First-principles data

HSE06 run on intermetallic TaRhNiCu (I-4m2) (remark: without LO-TO splitting) finished: highest phonon wavenumber at q = 0 (without LO–TO splitting) = 236 cm⁻¹